Simulation summary

- aluminum antimonide (AlSb) (No. 216), cleavage along the (111) plane, cleavage between adjacent Al and Sb planes spaced 2.67 Å apart: DFT-r2SCAN (remark: may depend on the slab's thickness) rigid separation energy in the large-separation limit 2.217 J m-2